Crystal, Symmetry, Method, "ε″ (interband, 0.5 eV)", "ε″ (interband, 0.75 eV)", "ε″ (interband, 1 eV)", "ε″ (interband, 1.25 eV)", "ε″ (interband, 1.5 eV)", "ε″ (interband, 2 eV)"
Fe2TiSi, "P4/mmm, #123", r²SCAN, 5.6, 6.5, 22, 20, 19, 24